First-principles data

- GaP (gallium monophosphide) (space group P42/mnm, #136): DFT (r2SCAN) average self-force constant of Ga 167 N/m, average self-force constant of P 196 N/m
- NiLaGe2 (space group Cmcm, #63): DFT (r2SCAN) electrical resistivity along the a axis at 300 K 22 uOhm cm, ρ (I ∥ b) at 300 K 43 uOhm cm, resistivity parallel to c at 300 K 20 uOhm cm